Computed values

- ordered Zn0.75Cd0.25Te (Amm2, #38): SOGGA11 highest zone-centre vibration of the computed cell 196.3 cm⁻¹, energy of mixing from ZnTe and CdTe in the P42/mnm structure 12.21 meV/atom
- CoCuS2 (P21/m, #11): HSE06 hybrid DFT (remark: doubtful) highest zone-centre vibration of the computed cell 466.5 cm⁻¹
- Cr2TiNbHf2N6 (C2): PET-OMat-S (machine-learned potential) highest zone-centre vibration of the computed cell 650.5 cm⁻¹
- Ti3Ba2O8 (C2/m, #12): SevenNet-l3i5 (machine-learned potential) highest zone-centre vibration of the computed cell 652.0 cm⁻¹
- MoOBr2Cl2 (P1): HSE06+D3(BJ) highest zone-centre vibration of the computed cell 1039 cm⁻¹, energy of mixing from MoOCl4 and MoOBr4 in the I4 structure 0.962 meV/atom
- ordered Sc0.25In0.25Al0.25Ga0.25N (Cm, #8): DFT (PBEsol) highest zone-centre vibration of the computed cell 657.3 cm⁻¹
- ordered CuAl0.5Ga0.5Cl4 (C2, #5): SOGGA highest zone-centre vibration of the computed cell 481.9 cm⁻¹, energy of mixing from CuGaCl4 and CuAlCl4 in the I-4 structure 0.011 meV/atom
- CaO2 (C2/c, #15): DFT (PBEsol) highest zone-centre vibration of the computed cell 887.4 cm⁻¹
- AgKCsSb (Ama2, #40): HSE06 hybrid DFT highest zone-centre vibration of the computed cell 184.7 cm⁻¹, energy of mixing from K2AgSb and Cs2AgSb in the Cmcm structure 20.60 meV/atom
- Ba2BO3Cl (P-3m1, #164): HSE06 hybrid DFT highest zone-centre vibration of the computed cell 1239 cm⁻¹
- Mg2SO (Cmmm, #65): DFT-LDA highest zone-centre vibration of the computed cell 557.0 cm⁻¹, energy of mixing from MgS and MgO in the P42/mnm structure 66.00 meV/atom
- In2CdSiAs3P (Cm, #8): HSE06 hybrid DFT highest zone-centre vibration of the computed cell 442.7 cm⁻¹, energy of mixing from CdIn2SiAs4 and CdIn2SiP4 in the I-42m structure 3.066 meV/atom